Simulation summary

Calculations on N on O's site in Ga4As2O9 in Pbam with r2SCAN, against HSE06's band edges yield an acceptor ionization energy of 1.85 eV and a depth of the deepest N level of 1.85 eV.
With r2SCAN, against HSE06's band edges, we obtain for P substituting for S in TiBeCuKSe₃S in Ama2 an acceptor ionization energy of 0.63 eV, an ionisation energy of the defect's deepest level with respect to the closer band edge of 0.63 eV, an acceptor-related photoluminescence band maximum ħω_max of 1.50 eV and a classical energy barrier to non-radiative capture at the defect of 2.01 eV.